compound & space group & case & theory & remark & result \\
\hline
rhombohedral germanium telluride & - & Sn$_{\mathrm{Ge}}$ center, substituted fraction x = 1/27 & r2SCAN+SOC & doubtful: it includes the strain energy of another functional's geometry & energy of substitution -0.34 eV \\
tetragonal ZrAgZn$_{2}$ & P4/mmm & neutral Zn$_{\mathrm{Zr}}$ center, 32-site supercell, all Δμ = 0 relative to the elemental phases & r2SCAN+D3(BJ)-ATM & - & defect formation energy 0.75 eV \\
cubic MnNi$_{2}$Zn & Fm$\bar{3}$m & (110) face, t$_{film}$ = 6.0 Å & DFT-r2SCAN & - & E$_{vac}$ − E$_{F}$ 4.55 eV \\
Ta2SnO6 & C2/m & - & DFT-PBEsol & - & enthalpy of formation -2.47 eV atom⁻¹ \\